{"formula": "La₂Ni₄GeP₃", "sg": "P4̄m2", "case": "Si atom occupying a Ge lattice site (Si_{Ge}), substituted fraction x = 1/4", "xc": "optB88-vdW", "remark": "doubtful: it includes the strain energy of another functional's geometry", "substitution energy [eV]": -0.22}
{"formula": "Sr₂Zn₄AlSn₃", "sg": "P4̄m2", "case": "Y atom occupying a Sr lattice site (Y_{Sr}), substituted fraction x = 1/8", "xc": "GGA-PBEsol", "substitution energy [eV]": 0.36}